1. BaLaAlTiO6 [F-43m], (210) surface: r2SCAN surface energy 1.4 J/m²
2. La4RuGaTe2 [R-3m], (01-12) surface: r2SCAN surface energy 0.7 J/m²
3. Ca2Ge3O8 [C2/m], (0 2 1) surface: r2SCAN surface energy 1.0 J/m²
4. TeSe3 [P3121], (21-30) surface: r2SCAN+rVV10 surface energy 0.2 J/m²
5. La3AsSe3 [R3c], (10-10) surface: r2SCAN+rVV10 surface energy 1.0 J/m²
6. Nb5Hg2Te2 (niobium mercury telluride) [I4/mmm], (0 0 1) surface, different surface termination: r2SCAN+rVV10 surface energy 0.4 J/m²
7. PtCu2Si3 (platinum copper silicide) [P63/mmc], (10-10) surface, different surface termination: r2SCAN (remark: perhaps lowered by a distortion) surface energy 0.7 J/m²
8. Ca-Al compound CaAl3 [R-3m], (0001) surface: r2SCAN surface energy 0.9 J/m²
9. KAlO4Te [Cmc21], (0 1 0) surface: r2SCAN surface energy 0.4 J/m²
10. TiFeCoSi [R-3m], (11-20) surface: r2SCAN surface energy 2.4 J/m²
11. CaCu4Al [Cmmm], (201) surface: r2SCAN surface energy 1.3 J/m²
12. GeMoO4 [Cmmm], (0 1 0) surface: r2SCAN+U surface energy 1.2 J/m²
13. LaInN2 (lanthanum indium nitride) [Pnma], (1 0 2) surface: r2SCAN surface energy 1.2 J/m²
14. Ta4Ir2N (tantalum iridium nitride) [Fd-3m], (2 1 0) surface: r2SCAN surface energy 2.8 J/m²
15. Ni7Si (nickel silicide) [Fm-3m], (1 1 0) surface: r2SCAN surface energy 2.4 J/m²
16. Zr9C6As4 [C2/m], (2 0 -1) surface: r2SCAN surface energy 1.6 J/m²
17. CsGa(NH2)F3 [P212121], (210) surface: r2SCAN surface energy 0.1 J/m²
18. Ca2Li2SiTe [Pmc21], (0 1 0) surface: r2SCAN surface energy 0.6 J/m²
19. Hf9Pd4Au [P4/mmm], (110) surface: r2SCAN surface energy 1.9 J/m²
20. MgTiV4O9 (magnesium titanium vanadium oxide) [P-3], (10-13) surface: r2SCAN surface energy 1.6 J/m²
21. K3SeF [Pnma], (1 2 1) surface: r2SCAN surface energy 0.3 J/m²
22. Bi2Ge2S7 [P1], (010) surface: r2SCAN+rVV10 surface energy 0.2 J/m²
23. CsAlSnO4 [P21], (001) surface: r2SCAN surface energy 0.5 J/m²
24. orthorhombic perovskite VCaO3, (1 1 0) surface: r2SCAN surface energy 1.1 J/m²
25. NiTh2N3 (nickel thorium nitride) [Immm], (0 1 3) surface: r2SCAN+rVV10 surface energy 1.5 J/m²
26. orthorhombic tungsten(IV) oxide, (0 0 1) surface: r2SCAN surface energy 1.7 J/m²
27. Mg15PbSb8N24 [P1], (1 0 -1) surface: r2SCAN (remark: may be polar) surface energy 1.0 J/m²
28. Sc2Os3Al [P63/mmc], (10-12) surface: r2SCAN surface energy 2.2 J/m²
29. thallium arsenic selenide [R3m], (31-42) surface: r2SCAN+rVV10 surface energy 0.3 J/m²
30. SnIn6Pb11Te12I6 [Cm], (2 0 1) surface: r2SCAN+rVV10 surface energy 0.3 J/m²
31. Pd3AuN (palladium gold nitride) [Pm-3m], (1 0 0) surface: r2SCAN surface energy 1.2 J/m²
32. Cd4Te3S [I-42m], (0 0 1) surface: r2SCAN surface energy 0.4 J/m²